Calculated properties

## Hg3Zn4Te7 (Cm)
SevenNet-l3i5 (machine-learned potential) results
G_VRH: 15.57 GPa
polycrystalline Young's modulus (Hill): 41.23 GPa
Poisson's ratio ν_H in the Hill approximation: 0.324

## intermetallic ScNiAl (P-62m, No. 189)
MACE-MPA-0 (machine-learned potential) results
G_VRH: 37.55 GPa
polycrystalline Young's modulus (Hill): 100.1 GPa
C11: 151.2 GPa
C12: 60.55 GPa
C13: 93.42 GPa
C33: 105.2 GPa

## intermetallic Ni7Li5 (Pmm2, No. 25)
MACE-MPA-0 (machine-learned potential) results
G_VRH: 34.93 GPa
polycrystalline Young's modulus (Hill): 90.23 GPa
maximum zone-centre vibrational frequency of the computational cell: 476.1 cm⁻¹
Poisson's ratio ν_H in the Hill approximation: 0.292
polycrystalline P-wave velocity: 4.770 km s⁻¹
v_t (polycrystal): 2.587 km s⁻¹

## titanium rhodium sulfide Ti2RhS4 (C2/m, No. 12)
PET-MAD-S 1.6 (machine-learned potential) results
G_VRH: 54.57 GPa
polycrystalline Young's modulus (Hill): 137.9 GPa
Poisson's ratio ν_H in the Hill approximation: 0.264
polycrystalline P-wave velocity: 6.022 km s⁻¹
v_t (polycrystal): 3.410 km s⁻¹
Debye temperature from elastic constants: 443.2 K